Computed values

Task: estimate the DFT-HSE06 result for a neutral Zn-on-Si antisite defect (Zn_Si) in trigonal Y₃PdZn₃Si₂ (No. 157) (27-atom cell).
Answer: DOS near EF (about ±0.4 eV) 0.359 states/eV per atom

Task: estimate the r²SCAN+SOC result for a neutral Sn interstitial in ScSnO2 (R-3m) (28-atom cell, from the pure elements) (remark: doubtful: it includes the strain energy of another functional's geometry).
Answer: formation enthalpy 3.69 eV

Q: What does DFT-r2SCAN give for Co on the Ir site (Co_Ir) in hexagonal Ca₅Ir₃O₁₂ (No. 189) (1 in 6)?
A: The spin polarisation in the vicinity of the Fermi level is 8.12 %, the total magnetization of the cell is 0.682 μB and the maximum atom-resolved spin moment is 2.641 μB.

Q: What does r²SCAN+SOC give for Cd substituting for La in T′-La2CuO4 (I4/mmm) (1 in 10)?
A: The DOS near EF (about ±0.4 eV) is 0.433 states/eV per atom.